Simulation summary

formula	symmetry	case	method	result
InAl3PAs3	Pm	-1.6% uniaxial strain along [001]	PET-OMat-S (machine-learned potential)	ΔE vs. the undeformed cell 1.800 meV/atom; uniaxial stress (tension positive) -1.503 GPa
Li5VP2O9	I4/mcm, no. 140	-0.5% (100) biaxial strain	MACE-MPA-0 (machine-learned potential)	ΔE vs. the undeformed cell 0.261 meV/atom; ⟨σ_∥⟩ (tension positive) -0.806 GPa